Computed values

Q: What does r²SCAN+rVV10 give for Sn₃SrS₄ [P2₁]?
A: The V/N is 25.2 Å^3/atom.

Q: What does VASP (PBEsol with hybrid band edges) give for a crystal of Cu₂O with magnesium doping of 10^19.6 per cm³, thermally annealed at 550 °C following 1100 °C growth at anion share 1 under hydrogen at 10^−0.5 bar (remark: hydrogen from H2 or its compound with the anion, whichever gives it the lower chemical potential)?
A: The acceptor level above the valence band maximum is 0.145 eV.